revTPSS predicts that KTlInBr3 in Imm2 (remark: doubtful: it includes the strain energy of another functional's geometry) has a mixing energy relative to KTl2Br3 and KIn2Br3 in the Immm structure of 0.143 meV per atom.